DFT results

1. Nb9Ta6Ba2O32 in R-3, rhombohedral: r2SCAN meta-GGA (remark: the magnetic order is undecided) maximum local magnetic moment 0.07 Bohr magnetons, magnetisation μ_0M 0.01 T, absolute DOS spin polarization at E_F 10 %
2. Nb3TiTe3I5 in R3m, rhombohedral: r2SCAN+rVV10 maximum local magnetic moment 1.09 Bohr magnetons, magnetisation μ_0M 0.07 T
3. Fe3Ni in P4/mmm: r2SCAN meta-GGA maximum local magnetic moment 3.02 Bohr magnetons, magnetisation μ_0M 2.34 T, absolute DOS spin polarization at E_F 50 %, energy of the lowest non-ferromagnetic order relative to the ferromagnetic state 150 meV per magnetic atom
4. Ir8Fe in I4/mmm, tetragonal: r2SCAN meta-GGA maximum local magnetic moment 3.07 Bohr magnetons, magnetisation μ_0M 0.17 T, absolute DOS spin polarization at E_F 17 %, energy of the lowest non-ferromagnetic order relative to the ferromagnetic state 103 meV per magnetic atom
5. Sc3BN in Imm2: r2SCAN meta-GGA (remark: the magnetic order is undecided) maximum local magnetic moment 0.11 Bohr magnetons, magnetisation μ_0M 0.14 T, absolute DOS spin polarization at E_F 12 %
6. Ti2O3 in Ibca: r2SCAN+U maximum local magnetic moment 0.74 Bohr magnetons, magnetisation μ_0M 0.42 T, energy of the lowest non-ferromagnetic order relative to the ferromagnetic state 7 meV per magnetic atom
7. BaRe2Si2 in Fddd: r2SCAN meta-GGA (remark: the magnetic order is undecided) maximum local magnetic moment 0.47 Bohr magnetons, magnetisation μ_0M 0.15 T, absolute DOS spin polarization at E_F 39 %, energy of the lowest non-ferromagnetic order relative to the ferromagnetic state 3 meV per magnetic atom
8. Fe2Al in P-3m1: r2SCAN meta-GGA maximum local magnetic moment 2.55 Bohr magnetons, magnetisation μ_0M 1.52 T, absolute DOS spin polarization at E_F 15 %, energy of the lowest non-ferromagnetic order relative to the ferromagnetic state 110 meV per magnetic atom